Simulation summary

Calculations on interstitial Ag in monoclinic HfO2 (P21/c) with r2SCAN (remark: the spin is unsure; a lower state may be missing) yield a no. of unpaired electrons for defect charge +3 of 0.0, a no. of unpaired electrons for defect charge +2 of 1, a no. of unpaired electrons for defect charge +1 of 0.0, a no. of unpaired electrons for defect charge -1 of 0.0 and a local magnetic moment on the Ag atom in charge state +2, within its PAW sphere of 0.37 μ_B.
With r2SCAN, we obtain for Se on O's site in ZrO2 (P42/nmc) a no. of unpaired electrons for defect charge +6 of 0.0, a no. of unpaired electrons for defect charge +2 of 0.0, a no. of unpaired electrons for defect charge 0 of 0.0, a no. of unpaired electrons for defect charge -2 of 0.0 and a no. of unpaired electrons for defect charge -4 of 0.0.
Calculations on an Y(C) center in 3C-silicon carbide (F-43m) with r2SCAN (remark: the spin is unsure) yield a no. of unpaired electrons for defect charge +4 of 1, a no. of unpaired electrons for defect charge +3 of 0.0, a no. of unpaired electrons for defect charge +2 of 1, a no. of unpaired electrons for defect charge 0 of 1, a local magnetic moment on the Y atom in charge state +4, within its PAW sphere of 0.13 μ_B and a local magnetic moment on the Y atom in charge state +2, within its PAW sphere of 0.30 μ_B.